Simulation summary

LDA run on NaInP2Se3S3 (P1, No. 1) finished: CBM effective mass = 0.33 m_0
HSE06 run on ordered ZnSe0.5Te0.5 (I-42d, No. 122) finished: CBM effective mass = 0.12 m_0
PBEsol run on CuAg2Al3O6 (C2/m, No. 12) finished: CBM effective mass = 0.56 m_0
r2SCAN run on ordered AgInSe1.5S0.5 (C2, No. 5) finished: CBM effective mass = 0.08 m_0
PBEsol run on ordered CdS0.4Se0.4Te0.2 (Imm2, No. 44) finished: CBM effective mass = 0.06 m_0
optB88-vdW run on Rb2H2SSe (Pm, No. 6) finished: CBM effective mass = 0.34 m_0
SOGGA11 run on CaAlAsO (P6_3mc, No. 186) finished: CBM effective mass = 0.30 m_0
HSEsol run on ordered CuGaSe0.5S1.5 (C2, No. 5) finished: CBM effective mass = 0.17 m_0
r2SCAN run on K2GaH5 (P4/mmm, No. 123) finished: CBM effective mass = 0.41 m_0
rev-vdW-DF2 run on ordered Cs1.5Rb0.5AuP (Pm, No. 6) finished: CBM effective mass = 0.39 m_0
LDA run on HfGe2Si3N8 (R-3m, No. 166) finished: CBM effective mass = 0.29 m_0
HSE06 run on NbV3O10 (P1) finished: CBM effective mass = 0.97 m_0
PBEsol run on ordered ZrRhAs0.75P0.25 (P-43m, No. 215) finished: CBM effective mass = 0.35 m_0
r2SCAN run on AlGa2SbO7 (Cm, No. 8) finished: CBM effective mass = 0.38 m_0
PBEsol run on In2GaN3 (P-3m1, No. 164) (remark: doubtful) finished: CBM effective mass = 0.22 m_0
rev-vdW-DF2 run on ordered CaSn2Se0.5S2.5 (Cmmm, No. 65) finished: CBM effective mass = 0.29 m_0
PBEsol run on NaCaBN2 (I-4m2, No. 119) finished: CBM effective mass = 0.51 m_0
PBEsol run on La4Y2O9 (P-3m1, No. 164) finished: CBM effective mass = 1.18 m_0
r2SCAN run on ordered Mg0.5Zn0.5S0.5Se0.25Te0.25 (Pm, No. 6) finished: CBM effective mass = 0.21 m_0
PBEsol run on Li4BaN2 (I4_1/amd, No. 141) finished: CBM effective mass = 0.30 m_0
r2SCAN+D3(BJ)-ATM run on LaLuCu2O2S2 (P4mm, No. 99) finished: CBM effective mass = 0.36 m_0
r2SCAN run on Ca2MgAl6C6 (P-31m, No. 162) finished: CBM effective mass = 0.41 m_0
mTASK run on RbInO2 (R-3m, No. 166) finished: CBM effective mass = 0.37 m_0
HLE16 run on ordered In0.4Ga0.6P0.6As0.4 (R3m, No. 160) finished: CBM effective mass = 0.07 m_0